hexagonal lanthanum(III) oxide, (V_O + Al_La) complex, most stable geometry for each charge state
functional: HSE06 hybrid DFT
remark: not checked against measurements
ΔE^f (q = +2, E_F = E_v, hydrostatic, ΔV/V_0 = -1.5%): -26 meV
ΔE^f (q = +2, E_F = E_v, hydrostatic, ΔV/V_0 = +1.5%): 0 meV
formation enthalpy change of the defect in charge state +2 with -2% equibiaxial strain in the (001) plane, Fermi energy at the valence-band edge: -446 meV
formation energy at -1% strain under [100] uniaxial stress relative to the unstrained crystal, charge state +2, energetically most favourable orientation, Fermi level at the valence band maximum: -4 meV
formation energy at +1% strain under [100] uniaxial stress relative to the unstrained crystal, charge state +2, energetically most favourable orientation, Fermi level at the valence band maximum: 6 meV

4H-carborundum, (H_i + V_C) complex, most stable geometry for each charge state
functional: HSE06 hybrid DFT
remark: not checked against measurements
ΔE^f (q = +3, E_F = E_v, hydrostatic, ΔV/V_0 = -1.5%): 71 meV
ΔE^f (q = +3, E_F = E_v, hydrostatic, ΔV/V_0 = +1.5%): -77 meV
formation enthalpy change of the defect in charge state +3 with -2% equibiaxial strain in the (001) plane, Fermi energy at the valence-band edge: 320 meV
formation enthalpy change of the defect in charge state +3 with +2% equibiaxial strain in the (001) plane, Fermi energy at the valence-band edge: 73 meV
formation energy at -1% strain under [100] uniaxial stress relative to the unstrained crystal, charge state +3, energetically most favourable orientation, Fermi level at the valence band maximum: 208 meV
formation energy at +1% strain under [100] uniaxial stress relative to the unstrained crystal, charge state +3, energetically most favourable orientation, Fermi level at the valence band maximum: 62 meV

diamond cubic elemental silicon, (Cl_i + As_Si) complex, most stable geometry for each charge state
functional: HSE06 hybrid DFT
ΔE^f (q = 0, hydrostatic, ΔV/V_0 = -1.5%): 194 meV
ΔE^f (q = 0, hydrostatic, ΔV/V_0 = +1.5%): -191 meV
formation energy relative to the unstrained crystal at +2% biaxial strain in the (001) plane, most stable orientation, defect charge 0: -365 meV
formation energy at -1% strain under [110] uniaxial stress relative to the unstrained crystal, charge state 0, energetically most favourable orientation: -21 meV
formation energy at +1% strain under [110] uniaxial stress relative to the unstrained crystal, charge state 0, energetically most favourable orientation: -182 meV

rock-salt magnesium monoxide, (V_Mg + N_O) complex, most stable geometry for each charge state
functional: HSE06 hybrid DFT
remark: the supercell may bias an open shell's anisotropy; not checked against measurements
ΔE^f (q = +1, E_F = E_v, hydrostatic, ΔV/V_0 = -1.5%): 118 meV
ΔE^f (q = +1, E_F = E_v, hydrostatic, ΔV/V_0 = +1.5%): -127 meV
formation energy shift for q = +1 at E_F = E_V under -2% in-plane biaxial strain on (001), energetically preferred orientation: 121 meV
formation energy shift for q = +1 at E_F = E_V under +2% in-plane biaxial strain on (001), energetically preferred orientation: -295 meV
formation energy at -1% strain under [110] uniaxial stress relative to the unstrained crystal, charge state +1, energetically most favourable orientation, Fermi level at the valence band maximum: 18 meV
formation energy at +1% strain under [110] uniaxial stress relative to the unstrained crystal, charge state +1, energetically most favourable orientation, Fermi level at the valence band maximum: -29 meV

beta-gallia, point defect Ca_Ga, most stable geometry for each charge state
functional: HSE06 hybrid DFT
remark: the supercell may bias an open shell's anisotropy; not checked against measurements
ΔE^f (q = 0, hydrostatic, ΔV/V_0 = -1.5%): 224 meV
ΔE^f (q = 0, hydrostatic, ΔV/V_0 = +1.5%): -229 meV
formation energy at -2% (001) biaxial strain relative to the unstrained crystal, q = 0: 437 meV
formation energy at +2% (001) biaxial strain relative to the unstrained crystal, q = 0: -472 meV
ΔE^f (q = 0, σ ∥ [100], ε = -1%): 51 meV
ΔE^f (q = 0, σ ∥ [100], ε = +1%): -51 meV

θ-copper dialuminide (space group I4/mcm), point defect S_Al
functional: DFT (PBEsol)
remark: not checked against measurements
hydrostatic strain-induced shift in formation energy at ΔV/V = -1.5%: 0 meV
hydrostatic strain-induced shift in formation energy at ΔV/V = +1.5%: 0 meV
strain-induced change in formation energy, (001) biaxial strain of -2%: -102 meV
strain-induced change in formation energy, (001) biaxial strain of +2%: 93 meV
change in defect formation energy at -1% strain under uniaxial stress along [100]: -16 meV
change in defect formation energy at +1% strain under uniaxial stress along [100]: 20 meV

anatase titanium(IV) oxide (space group I41/amd), vanadium replacing Ti, most stable geometry for each charge state
functional: HSE06 hybrid DFT
remark: the supercell may bias an open shell's anisotropy; not checked against measurements
ΔE^f (q = -1, E_F = E_v, hydrostatic, ΔV/V_0 = -1.5%): 25 meV
formation enthalpy change of the defect in charge state -1 with -2% equibiaxial strain in the (001) plane, Fermi energy at the valence-band edge: 204 meV
formation energy at -1% strain under [100] uniaxial stress relative to the unstrained crystal, charge state -1, energetically most favourable orientation, Fermi level at the valence band maximum: 23 meV

bixbyite In2O3 (space group Ia-3), Mn on In's site, in its lowest form at each charge
functional: HSE06 hybrid DFT
remark: the supercell may bias an open shell's anisotropy; not checked against measurements
ΔE^f (q = +1, E_F = E_v, hydrostatic, ΔV/V_0 = -1.5%): -175 meV
ΔE^f (q = +1, E_F = E_v, hydrostatic, ΔV/V_0 = +1.5%): 165 meV
formation energy shift for q = +1 at E_F = E_V under -2% in-plane biaxial strain on (001), energetically preferred orientation: -203 meV
formation energy shift for q = +1 at E_F = E_V under +2% in-plane biaxial strain on (001), energetically preferred orientation: 255 meV
formation energy at -1% strain under [110] uniaxial stress relative to the unstrained crystal, charge state +1, energetically most favourable orientation, Fermi level at the valence band maximum: -51 meV
formation energy at +1% strain under [110] uniaxial stress relative to the unstrained crystal, charge state +1, energetically most favourable orientation, Fermi level at the valence band maximum: 24 meV

wurtzite zinc monoxide, (V_Zn + Cu_Zn) complex, most stable geometry for each charge state
functional: HSE06 hybrid DFT
remark: not checked against measurements
ΔE^f (q = -1, E_F = E_v, hydrostatic, ΔV/V_0 = -1.5%): -3 meV
ΔE^f (q = -1, E_F = E_v, hydrostatic, ΔV/V_0 = +1.5%): -15 meV
formation enthalpy change of the defect in charge state -1 with -2% equibiaxial strain in the (001) plane, Fermi energy at the valence-band edge: -60 meV
formation enthalpy change of the defect in charge state -1 with +2% equibiaxial strain in the (001) plane, Fermi energy at the valence-band edge: -59 meV
formation energy at -1% strain under [100] uniaxial stress relative to the unstrained crystal, charge state -1, energetically most favourable orientation, Fermi level at the valence band maximum: -33 meV
formation energy at +1% strain under [100] uniaxial stress relative to the unstrained crystal, charge state -1, energetically most favourable orientation, Fermi level at the valence band maximum: -29 meV

zinc-blende GeSi, (O_i + B_Si) complex, alloy with ordered site occupancies, energetically preferred defect structure taken separately for each charge
functional: HSE06 hybrid DFT
remark: not checked against measurements
ΔE^f (q = -1, E_F = E_v, hydrostatic, ΔV/V_0 = -1.5%): -39 meV
ΔE^f (q = -1, E_F = E_v, hydrostatic, ΔV/V_0 = +1.5%): 34 meV
formation energy shift for q = -1 at E_F = E_V under -2% in-plane biaxial strain on (001), energetically preferred orientation: -180 meV
formation energy shift for q = -1 at E_F = E_V under +2% in-plane biaxial strain on (001), energetically preferred orientation: -133 meV
formation energy at -1% strain under [110] uniaxial stress relative to the unstrained crystal, charge state -1, energetically most favourable orientation, Fermi level at the valence band maximum: -138 meV
formation energy at +1% strain under [110] uniaxial stress relative to the unstrained crystal, charge state -1, energetically most favourable orientation, Fermi level at the valence band maximum: -82 meV

MnP-type NiSi (space group Pnma), vacancy of Ni
functional: DFT (PBEsol)
remark: not checked against measurements
hydrostatic strain-induced shift in formation energy at ΔV/V = -1.5%: -81 meV
hydrostatic strain-induced shift in formation energy at ΔV/V = +1.5%: 71 meV
strain-induced change in formation energy, (001) biaxial strain of -2%: -183 meV
strain-induced change in formation energy, (001) biaxial strain of +2%: 73 meV
change in defect formation energy at -1% strain under uniaxial stress along [100]: -4 meV
change in defect formation energy at +1% strain under uniaxial stress along [100]: 1 meV

α-quartz SiO2 (space group P3221), Cr on Si's site, in its lowest form at each charge
functional: HSE06 hybrid DFT
remark: the supercell may bias an open shell's anisotropy; not checked against measurements
ΔE^f (q = 0, hydrostatic, ΔV/V_0 = -1.5%): 18 meV
ΔE^f (q = 0, hydrostatic, ΔV/V_0 = +1.5%): -17 meV
formation energy at -2% (001) biaxial strain relative to the unstrained crystal, q = 0: 42 meV
formation energy at +2% (001) biaxial strain relative to the unstrained crystal, q = 0: -39 meV
formation energy at -1% strain under [100] uniaxial stress relative to the unstrained crystal, charge state 0, energetically most favourable orientation: 0 meV
formation energy at +1% strain under [100] uniaxial stress relative to the unstrained crystal, charge state 0, energetically most favourable orientation: -16 meV

wurtzite AlN (space group P63mc), interstitial H, in its lowest form at each charge
functional: HSE06 hybrid DFT
remark: not checked against measurements
ΔE^f (q = -1, E_F = E_v, hydrostatic, ΔV/V_0 = -1.5%): 78 meV
ΔE^f (q = -1, E_F = E_v, hydrostatic, ΔV/V_0 = +1.5%): -78 meV
formation enthalpy change of the defect in charge state -1 with -2% equibiaxial strain in the (001) plane, Fermi energy at the valence-band edge: 210 meV
formation enthalpy change of the defect in charge state -1 with +2% equibiaxial strain in the (001) plane, Fermi energy at the valence-band edge: -244 meV
formation energy relative to the unstrained crystal at -1% strain under [100] uniaxial stress, charge -1, Fermi energy at the valence band edge: 45 meV
formation energy relative to the unstrained crystal at +1% strain under [100] uniaxial stress, charge -1, Fermi energy at the valence band edge: -44 meV

monoclinic zirconium oxide, point defect As_Zr, most stable geometry for each charge state
functional: HSE06 hybrid DFT
remark: not checked against measurements
ΔE^f (q = +1, E_F = E_v, hydrostatic, ΔV/V_0 = -1.5%): -80 meV
ΔE^f (q = +1, E_F = E_v, hydrostatic, ΔV/V_0 = +1.5%): 51 meV
formation enthalpy change of the defect in charge state +1 with -2% equibiaxial strain in the (001) plane, Fermi energy at the valence-band edge: -623 meV
formation enthalpy change of the defect in charge state +1 with +2% equibiaxial strain in the (001) plane, Fermi energy at the valence-band edge: 337 meV
formation energy relative to the unstrained crystal at -1% strain under [100] uniaxial stress, charge +1, Fermi energy at the valence band edge: -69 meV
formation energy relative to the unstrained crystal at +1% strain under [100] uniaxial stress, charge +1, Fermi energy at the valence band edge: 68 meV

wurtzite gallium mononitride (space group P63mc), (V_N + O_N) complex, most stable geometry for each charge state
functional: HSE06 hybrid DFT
remark: not checked against measurements
ΔE^f (q = 0, hydrostatic, ΔV/V_0 = -1.5%): -31 meV
ΔE^f (q = 0, hydrostatic, ΔV/V_0 = +1.5%): 17 meV
formation energy at -2% (001) biaxial strain relative to the unstrained crystal, q = 0: -178 meV
formation energy at +2% (001) biaxial strain relative to the unstrained crystal, q = 0: -71 meV
formation energy at -1% strain under [100] uniaxial stress relative to the unstrained crystal, charge state 0, energetically most favourable orientation: -106 meV
formation energy at +1% strain under [100] uniaxial stress relative to the unstrained crystal, charge state 0, energetically most favourable orientation: -45 meV

B2 ruthenium monoaluminide (space group Pm-3m), point defect W_Al
functional: DFT (PBEsol)
remark: not checked against measurements
hydrostatic strain-induced shift in formation energy at ΔV/V = -1.5%: 68 meV
hydrostatic strain-induced shift in formation energy at ΔV/V = +1.5%: -60 meV
strain-induced change in formation energy, (001) biaxial strain of -2%: 117 meV
strain-induced change in formation energy, (001) biaxial strain of +2%: -58 meV
change in defect formation energy at -1% strain under uniaxial stress along [100]: 18 meV
change in defect formation energy at +1% strain under uniaxial stress along [100]: -13 meV

HfZrO4 (space group Pc), F on O's site next to interstitial H, an ordered alloy, in its lowest form at each charge
functional: HSE06 hybrid DFT
remark: not checked against measurements
ΔE^f (q = -2, E_F = E_v, hydrostatic, ΔV/V_0 = -1.5%): 136 meV
ΔE^f (q = -2, E_F = E_v, hydrostatic, ΔV/V_0 = +1.5%): -129 meV
formation enthalpy change of the defect in charge state -2 with -2% equibiaxial strain in the (001) plane, Fermi energy at the valence-band edge: 16 meV
formation enthalpy change of the defect in charge state -2 with +2% equibiaxial strain in the (001) plane, Fermi energy at the valence-band edge: -82 meV
formation energy relative to the unstrained crystal at -1% strain under [100] uniaxial stress, charge -2, Fermi energy at the valence band edge: -56 meV
formation energy relative to the unstrained crystal at +1% strain under [100] uniaxial stress, charge -2, Fermi energy at the valence band edge: 42 meV

face-centered cubic iridium, point defect Mg_Ir
functional: DFT (PBEsol)
remark: this method missed its lab check
hydrostatic strain-induced shift in formation energy at ΔV/V = -1.5%: 20 meV
hydrostatic strain-induced shift in formation energy at ΔV/V = +1.5%: -30 meV
strain-induced change in formation energy, (111) biaxial strain of -2%: 8 meV
strain-induced change in formation energy, (111) biaxial strain of +2%: -88 meV
change in defect formation energy at -1% strain under uniaxial stress along [100]: 4 meV
change in defect formation energy at +1% strain under uniaxial stress along [100]: -11 meV

α-Al2O3 (space group R-3c), Li on Al's site, in its lowest form at each charge
functional: HSE06 hybrid DFT
remark: not checked against measurements
ΔE^f (q = 0, hydrostatic, ΔV/V_0 = -1.5%): 88 meV
ΔE^f (q = 0, hydrostatic, ΔV/V_0 = +1.5%): -97 meV
formation energy at -2% (001) biaxial strain relative to the unstrained crystal, q = 0: 264 meV
formation energy at +2% (001) biaxial strain relative to the unstrained crystal, q = 0: -354 meV
formation energy at -1% strain under [100] uniaxial stress relative to the unstrained crystal, charge state 0, energetically most favourable orientation: 11 meV
formation energy at +1% strain under [100] uniaxial stress relative to the unstrained crystal, charge state 0, energetically most favourable orientation: -91 meV

rhombohedral lanthanum aluminum oxide, (V_O + V_La) complex, most stable geometry for each charge state
functional: HSE06 hybrid DFT
remark: rough, as the host's stress is far from linear; depends on the cell's size; not checked against measurements
ΔE^f (q = +1, E_F = E_v, hydrostatic, ΔV/V_0 = -1.5%): 39 meV
ΔE^f (q = +1, E_F = E_v, hydrostatic, ΔV/V_0 = +1.5%): -64 meV
formation enthalpy change of the defect in charge state +1 with +2% equibiaxial strain in the (001) plane, Fermi energy at the valence-band edge: 48 meV
formation energy at -1% strain under [100] uniaxial stress relative to the unstrained crystal, charge state +1, energetically most favourable orientation, Fermi level at the valence band maximum: 63 meV
formation energy at +1% strain under [100] uniaxial stress relative to the unstrained crystal, charge state +1, energetically most favourable orientation, Fermi level at the valence band maximum: 17 meV

InGaZnO4 (space group P2/m), Ta on Ga's site, with its cations ordered, in its lowest form at each charge
functional: HSE06 hybrid DFT
remark: not checked against measurements
ΔE^f (q = +2, E_F = E_v, hydrostatic, ΔV/V_0 = -1.5%): 205 meV
ΔE^f (q = +2, E_F = E_v, hydrostatic, ΔV/V_0 = +1.5%): -197 meV
formation enthalpy change of the defect in charge state +2 with -2% equibiaxial strain in the (001) plane, Fermi energy at the valence-band edge: -170 meV
formation enthalpy change of the defect in charge state +2 with +2% equibiaxial strain in the (001) plane, Fermi energy at the valence-band edge: 183 meV
formation energy relative to the unstrained crystal at -1% strain under [100] uniaxial stress, charge +2, Fermi energy at the valence band edge: -15 meV
formation energy relative to the unstrained crystal at +1% strain under [100] uniaxial stress, charge +2, Fermi energy at the valence band edge: 12 meV

Co (space group Fm-3m), Mn on Co's site
functional: RPBE
remark: this method missed its lab check
hydrostatic strain-induced shift in formation energy at ΔV/V = -1.5%: 45 meV
hydrostatic strain-induced shift in formation energy at ΔV/V = +1.5%: -45 meV
strain-induced change in formation energy, (111) biaxial strain of -2%: 87 meV
strain-induced change in formation energy, (111) biaxial strain of +2%: -89 meV
change in defect formation energy at -1% strain under uniaxial stress along [100]: 7 meV
change in defect formation energy at +1% strain under uniaxial stress along [100]: -9 meV

diamond (carbon), point defect H_i, most stable geometry for each charge state
functional: HSE06 hybrid DFT
ΔE^f (q = -1, E_F = E_v, hydrostatic, ΔV/V_0 = -1.5%): 237 meV
ΔE^f (q = -1, E_F = E_v, hydrostatic, ΔV/V_0 = +1.5%): -233 meV
formation energy shift for q = -1 at E_F = E_V under -2% in-plane biaxial strain on (001), energetically preferred orientation: 394 meV
formation energy shift for q = -1 at E_F = E_V under +2% in-plane biaxial strain on (001), energetically preferred orientation: -818 meV
formation energy at -1% strain under [110] uniaxial stress relative to the unstrained crystal, charge state -1, energetically most favourable orientation, Fermi level at the valence band maximum: -50 meV
formation energy at +1% strain under [110] uniaxial stress relative to the unstrained crystal, charge state -1, energetically most favourable orientation, Fermi level at the valence band maximum: -338 meV

zinc-blende gallium monoarsenide (space group F-43m), point defect Si_Ga, most stable geometry for each charge state
functional: HSE06 hybrid DFT
ΔE^f (q = +1, E_F = E_v, hydrostatic, ΔV/V_0 = -1.5%): -18 meV
ΔE^f (q = +1, E_F = E_v, hydrostatic, ΔV/V_0 = +1.5%): 18 meV
formation enthalpy change of the defect in charge state +1 with -2% equibiaxial strain in the (001) plane, Fermi energy at the valence-band edge: 54 meV
formation enthalpy change of the defect in charge state +1 with +2% equibiaxial strain in the (001) plane, Fermi energy at the valence-band edge: 165 meV
formation energy relative to the unstrained crystal at -1% strain under [110] uniaxial stress, charge +1, Fermi energy at the valence band edge: 53 meV
formation energy relative to the unstrained crystal at +1% strain under [110] uniaxial stress, charge +1, Fermi energy at the valence band edge: 40 meV

polar orthorhombic hafnium dioxide (space group Pca21), (N_O + Mg_Hf) complex, most stable geometry for each charge state
functional: HSE06 hybrid DFT
remark: not checked against measurements
ΔE^f (q = +3, E_F = E_v, hydrostatic, ΔV/V_0 = -1.5%): 146 meV
ΔE^f (q = +3, E_F = E_v, hydrostatic, ΔV/V_0 = +1.5%): -169 meV
formation enthalpy change of the defect in charge state +3 with -2% equibiaxial strain in the (001) plane, Fermi energy at the valence-band edge: 227 meV
formation enthalpy change of the defect in charge state +3 with +2% equibiaxial strain in the (001) plane, Fermi energy at the valence-band edge: -289 meV
formation energy relative to the unstrained crystal at -1% strain under [100] uniaxial stress, charge +3, Fermi energy at the valence band edge: 59 meV
formation energy relative to the unstrained crystal at +1% strain under [100] uniaxial stress, charge +3, Fermi energy at the valence band edge: -68 meV

beta-trisilicon tetranitride, point defect Sb_Si, most stable geometry for each charge state
functional: HSE06 hybrid DFT
remark: not checked against measurements
ΔE^f (q = -1, E_F = E_v, hydrostatic, ΔV/V_0 = -1.5%): 207 meV
ΔE^f (q = -1, E_F = E_v, hydrostatic, ΔV/V_0 = +1.5%): -218 meV
formation enthalpy change of the defect in charge state -1 with -2% equibiaxial strain in the (001) plane, Fermi energy at the valence-band edge: 613 meV
formation enthalpy change of the defect in charge state -1 with +2% equibiaxial strain in the (001) plane, Fermi energy at the valence-band edge: -707 meV
formation energy at -1% strain under [100] uniaxial stress relative to the unstrained crystal, charge state -1, energetically most favourable orientation, Fermi level at the valence band maximum: -29 meV
formation energy at +1% strain under [100] uniaxial stress relative to the unstrained crystal, charge state -1, energetically most favourable orientation, Fermi level at the valence band maximum: -229 meV

cubic aluminium arsenide, point defect Al_As, most stable geometry for each charge state
functional: HSE06 hybrid DFT
remark: not checked against measurements
ΔE^f (q = -1, E_F = E_v, hydrostatic, ΔV/V_0 = -1.5%): 74 meV
ΔE^f (q = -1, E_F = E_v, hydrostatic, ΔV/V_0 = +1.5%): -77 meV
formation energy shift for q = -1 at E_F = E_V under -2% in-plane biaxial strain on (001), energetically preferred orientation: -59 meV
formation energy shift for q = -1 at E_F = E_V under +2% in-plane biaxial strain on (001), energetically preferred orientation: -321 meV
formation energy at -1% strain under [110] uniaxial stress relative to the unstrained crystal, charge state -1, energetically most favourable orientation, Fermi level at the valence band maximum: -97 meV
formation energy at +1% strain under [110] uniaxial stress relative to the unstrained crystal, charge state -1, energetically most favourable orientation, Fermi level at the valence band maximum: -79 meV

hafnon (hafnium(IV) silicate), point defect Si_Hf, most stable geometry for each charge state
functional: HSE06 hybrid DFT
remark: it may have changed its form; not checked against measurements
ΔE^f (q = 0, hydrostatic, ΔV/V_0 = -1.5%): -257 meV

Cu (space group Fm-3m), Sb on Cu's site
functional: DFT (PBEsol)
remark: this method missed its lab check
hydrostatic strain-induced shift in formation energy at ΔV/V = -1.5%: 178 meV
hydrostatic strain-induced shift in formation energy at ΔV/V = +1.5%: -171 meV
strain-induced change in formation energy, (111) biaxial strain of -2%: 292 meV
strain-induced change in formation energy, (111) biaxial strain of +2%: -298 meV
change in defect formation energy at -1% strain under uniaxial stress along [100]: 16 meV
change in defect formation energy at +1% strain under uniaxial stress along [100]: -24 meV

tetragonal moly disilicide, point defect Fe_Mo
functional: DFT (PBEsol)
remark: not checked against measurements
hydrostatic strain-induced shift in formation energy at ΔV/V = -1.5%: -87 meV
hydrostatic strain-induced shift in formation energy at ΔV/V = +1.5%: 79 meV
strain-induced change in formation energy, (001) biaxial strain of -2%: -180 meV
strain-induced change in formation energy, (001) biaxial strain of +2%: 92 meV
change in defect formation energy at -1% strain under uniaxial stress along [100]: -32 meV
change in defect formation energy at +1% strain under uniaxial stress along [100]: 18 meV

boron nitride (BN) (space group F-43m), point defect C_N, most stable geometry for each charge state
functional: HSE06 hybrid DFT
remark: not checked against measurements
ΔE^f (q = +1, E_F = E_v, hydrostatic, ΔV/V_0 = -1.5%): 124 meV
ΔE^f (q = +1, E_F = E_v, hydrostatic, ΔV/V_0 = +1.5%): -125 meV
formation energy shift for q = +1 at E_F = E_V under -2% in-plane biaxial strain on (001), energetically preferred orientation: 303 meV
formation energy shift for q = +1 at E_F = E_V under +2% in-plane biaxial strain on (001), energetically preferred orientation: -115 meV
formation energy at -1% strain under [110] uniaxial stress relative to the unstrained crystal, charge state +1, energetically most favourable orientation, Fermi level at the valence band maximum: 122 meV
formation energy at +1% strain under [110] uniaxial stress relative to the unstrained crystal, charge state +1, energetically most favourable orientation, Fermi level at the valence band maximum: -16 meV